First-principles data

1. GaPt<sub>6</sub>Ni<sub>5</sub> in Immm: DFT (r2SCAN) saturation magnetisation μ_0M_s 0.45 T, P(E<sub>F</sub>) -64 %
2. double perovskite ReYBa<sub>2</sub>O<sub>6</sub>: DFT (r2SCAN) saturation magnetisation μ_0M_s 0.16 T, P(E<sub>F</sub>) 100 %
3. AlZn<sub>3</sub>Sc<sub>2</sub> in Fmmm: DFT (r2SCAN) saturation magnetisation μ_0M_s 0.069 T, P(E<sub>F</sub>) 14 %
4. AuPt<sub>4</sub>Ni in P4/mmm: DFT (r2SCAN) saturation magnetisation μ_0M_s 0.26 T, P(E<sub>F</sub>) -25 %
5. Ag3PdF8 in R-3m: DFT (r2SCAN) saturation magnetisation μ_0M_s 0.071 T, P(E<sub>F</sub>) -100 %
6. VNbLaO<sub>6</sub> in C2: r2SCAN+U saturation magnetisation μ_0M_s 0.097 T
7. FeEu<sub>2</sub>H<sub>6</sub> in Fm-3m: DFT (r2SCAN) saturation magnetisation μ_0M_s 1.70 T
8. AlFe<sub>6</sub>Sc<sub>12</sub> in Im-3: DFT (r2SCAN) saturation magnetisation μ_0M_s 0.26 T, P(E<sub>F</sub>) -19 %
9. Ga<sub>2</sub>CoLa<sub>4</sub> in P2<sub>1</sub>/m: DFT (r2SCAN) saturation magnetisation μ_0M_s 0.031 T, P(E<sub>F</sub>) 22 %
10. ScHf2Zn in I4/mmm: DFT (r2SCAN) saturation magnetisation μ_0M_s 0.017 T, P(E<sub>F</sub>) -16 %
11. NpScK<sub>2</sub>S<sub>4</sub> in P2/m: r2SCAN+rVV10 saturation magnetisation μ_0M_s 0.23 T
12. Ir<sub>5</sub>FeMg<sub>2</sub>Si<sub>2</sub> in P4/mbm: DFT (r2SCAN) saturation magnetisation μ_0M_s 0.35 T, P(E<sub>F</sub>) 4 %